Computed values

compound  functional  remark  result
amorphous Ge46S35Se19  r2SCAN with HSE06's shift  a learned potential made the glass; this method failed a lab check: Tauc gap, between like materials  calculated Tauc gap 1.101 eV
amorphous indium-germanium-phosphorus-selenium (20 at.% In, 21 at.% Ge, 12 at.% P and 47 at.% Se)  r2SCAN with HSE06's shift  a learned potential made the glass; this method failed a lab check: Tauc gap, between like materials  calculated Tauc gap 1.014 eV
a-Al$_{19.3}$Ti$_{14.8}$Sc$_3$O$_{63}$  r2SCAN with HSE06's shift  a learned potential made the glass  calculated Tauc gap 4.218 eV; refractive index at 633 nm 2.033
amorphous Hf71Zr22Al7 oxide  r2SCAN with HSE06's shift  a learned potential made the glass  calculated Tauc gap 5.353 eV; refractive index at 633 nm 2.106
a-Hf$_{28.2}$Y$_{4.1}$Si$_{1.7}$O$_{66}$  r2SCAN with HSE06's shift  a learned potential made the glass  calculated Tauc gap 5.519 eV; refractive index at 633 nm 2.057
Hf–Ti–Si–O glass (24.7 at.% Hf, 6 at.% Ti, 2.7 at.% Si and 66.7 at.% O)  r2SCAN with HSE06's shift  a learned potential made the glass  calculated Tauc gap 4.314 eV; refractive index at 633 nm 2.079
amorphous germanium-silicon-selenium (29 at.% Ge, 32 at.% Si and 39 at.% Se)  r2SCAN with HSE06's shift  a learned potential made the glass; this method failed a lab check: Tauc gap, between like materials  calculated Tauc gap 1.120 eV
amorphous germanium-antimony-tellurium-sulfur (26 at.% Ge, 13 at.% Sb, 55 at.% Te and 6 at.% S)  r2SCAN with HSE06's shift  a learned potential made the glass; this method failed a lab check: Tauc gap, between like materials  calculated Tauc gap 0.592 eV
a-Ti$_{28.6}$Zn$_{7.1}$O$_{64.3}$  r2SCAN with HSE06's shift  a learned potential made the glass  calculated Tauc gap 4.003 eV; refractive index at 633 nm 2.376
amorphous arsenic-tellurium-selenium (27 at.% As, 49 at.% Te and 24 at.% Se)  r2SCAN with HSE06's shift  a learned potential made the glass; this method failed a lab check: Tauc gap, between like materials  calculated Tauc gap 0.781 eV
amorphous arsenic-antimony-selenium (43 at.% As, 19 at.% Sb and 38 at.% Se)  r2SCAN with HSE06's shift  a learned potential made the glass; this method failed a lab check: Tauc gap, between like materials  calculated Tauc gap 1.108 eV
amorphous germanium-tellurium-selenium (23 at.% Ge, 30 at.% Te and 47 at.% Se)  r2SCAN with HSE06's shift  a learned potential made the glass; this method failed a lab check: Tauc gap, between like materials  calculated Tauc gap 1.212 eV
a-Hf$_{24.3}$Zr$_6$Si$_3$O$_{66.7}$  r2SCAN with HSE06's shift  a learned potential made the glass  calculated Tauc gap 5.497 eV; refractive index at 633 nm 2.040
a-Hf$_{19.5}$Zr$_{6.5}$Sc$_{5.5}$Ti$_{2.7}$O$_{65.8}$  r2SCAN with HSE06's shift  a learned potential made the glass  calculated Tauc gap 4.581 eV; refractive index at 633 nm 2.138
a-Nb$_{22.5}$Hf$_{7.1}$O$_{70.4}$  r2SCAN with HSE06's shift  a learned potential made the glass  calculated Tauc gap 4.284 eV; refractive index at 633 nm 2.107
a-Si$_{31}$Al$_{4.2}$O$_{57.6}$N$_{7.1}$  r2SCAN with HSE06's shift  a learned potential made the glass  calculated Tauc gap 6.348 eV; refractive index at 633 nm 1.547